DFT results

With GGA-PBE, we obtain for Ba3TaTi2O9 (space group P4/mmm) (+3% uniaxial strain along [110]) a cell volume per atom of 14 Å³ per atom.
With r2SCAN meta-GGA, we obtain for AgIn (space group P4/mmm) (+2% biaxial strain in the (110) plane) a N(E) within ~0.2 eV of E_F of 0.326 states/eV per atom, a mean Fermi velocity ⟨v_F⟩ of 12.61 10⁵ m/s, a strain energy of 4.710 meV atom⁻¹ and an average in-plane stress (σ_xx + σ_yy)/2 (tensile > 0) of 1.619 GPa.
With GGA-PBEsol, we obtain for ordered Ni₂Ge₁.₅Si₁.₅ (space group P-6m2) a cell volume per atom of 14 Å³ per atom.
Calculations on PdAuSn8 (space group C222) with AM05 (remark: doubtful: the k-mesh, or the interpolation on it, may be too coarse) yield a N(E) within ~0.2 eV of E_F of 0.385 states/eV per atom.
With GGA-PBEsol, we obtain for ordered PbS₀.₅Te₀.₅ (space group C2/m) (-3% uniaxial strain along [001]) an a of 7.613 Å, a unit-cell parameter b of 13.34 Å, a unit-cell parameter c of 7.319 Å, a D_calc of 8.182 g/cm3, a mean nearest-neighbour (NN) spacing of 2.962 Å and a shortest bond length from S to its first coordination sphere of 2.875 Å.
Calculations on Na₂YAuCl₆ (space group Fm-3m) (at 2 GPa) with optB88-vdW yield an average electron effective mass of 0.41 m_0.
With PBEsol+D3, we obtain for In₃Al₃P₄As₂ (space group Cm) (+1.6% biaxial strain in the (010) plane, other dimensions held) a hole effective mass m_h* harmonically averaged over directions of 0.231 m_0.
Calculations on Mn₃FePd₃Ni (space group Imm2) (+3% uniaxial strain along [100], other dimensions held) with r2SCAN meta-GGA (remark: not the ground state) yield a N(E) within ~0.2 eV of E_F of 0.484 states/eV per atom, a spin polarization near the Fermi level of -44.38 % and a maximum local spin moment of 3.999 μB.